DFT results

hydroxyl-terminated α-Al2O3(0001) at a bridging OH coverage of 15.3 nm⁻², surface O atom (bonded to 2 Al, and to Co of the adsorbate; accepting an H bond from O; 0.1 Å below the adsorbate-free surface's top heavy atom) beside the adsorbed product of the step O-H* + CoCp2 → O-Co(C5H5)* + CpH, surface coverage 0.73 nm⁻² / HSE06 ΔSCF on r2SCAN+rVV10 geometries (remark: its lab check passed, but had no case like this; the program warned about the relaxation's electronic state; the product may have lower forms) / O 1s BE (vs. E_vac of the adsorbate-free surface, one-point calibration to experiment) 533.03 eV / O 1s relative binding energy (substrate line set to zero) -1.13 eV
amorphous HfO2 surface with OH at an areal density of 6.7 nm⁻², surface O atom (bonded to Hf, and to Si of the adsorbate; accepting an H bond from O; 1.2 Å below the adsorbate-free surface's top heavy atom) beside intact adsorbed SiCl2, surface coverage 0.84 nm⁻² / PBEsol ΔSCF on r2SCAN+rVV10 geometries (remark: its lab check passed, but had no case like this; one small patch, and a learned potential made the glass; a bond of the surface opens) / O 1s BE (vs. E_vac of the adsorbate-free surface, one-point calibration to experiment) 535.01 eV / O 1s relative binding energy (substrate line set to zero) 0.50 eV
hydroxylated wurtzite ZnO(0001), with 5.6 bridging OH per nm², surface O atom (bonded to Zn, and to C of the adsorbate; accepting an H bond from O; 0.6 Å above the adsorbate-free surface's top heavy atom) beside intact adsorbed CO, coverage 0.92 per nm² / HSE06 ΔSCF on r2SCAN+rVV10 geometries (remark: the slab has an unscreened polarization field; the slab's own field lowers the top's lines by roughly 0.2 eV against the substrate's; a bond of the surface opens) / O 1s BE (vs. E_vac of the adsorbate-free surface, one-point calibration to experiment) 534.27 eV / O 1s relative binding energy (substrate line set to zero) 1.16 eV
bare hexagonal La2O3(0001), surface O atom (bonded to 4 La; 0.9 Å below the adsorbate-free surface's top heavy atom) beside reacted SiMe3Cl (split into C3H9Si (on O) and Cl (on La)), coverage 0.83 per nm² / HSE06 ΔSCF on r2SCAN+rVV10 geometries (remark: its lab check passed, but had no case like this; other products may be lower; a little less sure, as it converged slowly) / O 1s BE (vs. E_vac of the adsorbate-free surface, one-point calibration to experiment) 533.02 eV
α-cristobalite SiO2 (101) with silanol number α_OH = 4.9 nm⁻² (single silanols), O atom (in C2H6ClO3Si; bonded to O and Si) of the adsorbed product of the step O-SiMe2Cl* + O3 → O-SiMeCl(OOOMe)* (earlier: SiMe2Cl2 binds at O-H and loses Cl as HCl), surface coverage 0.61 nm⁻² / HSE06 ΔSCF on r2SCAN+rVV10 geometries (remark: its lab check passed, but had no case like this; the product may have lower forms; less sure, as electrons probably drifted into a level that the hole pulls down) / O 1s BE (vs. E_vac of the adsorbate-free surface, one-point calibration to experiment) 538.95 eV / O 1s relative binding energy (substrate line set to zero) 1.00 eV
hydroxylated (-111) face of monoclinic-phase ZrO2 bearing 4.5 bridging OH groups per square nanometer, surface O atom (bonded to H and Zr; accepting an H bond from O; 0.3 Å above the adsorbate-free surface's top heavy atom) beside intact adsorbed CO2, surface coverage 0.75 nm⁻² / r2SCAN ΔSCF on r2SCAN+rVV10 geometries (remark: its lab check passed, but had no case like this; a bond of the surface opens) / O 1s BE (vs. E_vac of the adsorbate-free surface, one-point calibration to experiment) 535.54 eV / O 1s relative binding energy (substrate line set to zero) 0.88 eV / initial-state O 1s chemical shift referenced to the substrate signal -0.23 eV / O 1s XPS shift due to final-state effects, measured from the substrate's own peak 1.11 eV